Calculated properties

With r2SCAN, we obtain for Mo interstitial in a-GeSe (in the +2 charge state, mean over the most stable site of each cell) (remark: this method missed its lab check; a learned potential made the glass) a nearest-neighbour distance from Mo of 2.46 Å.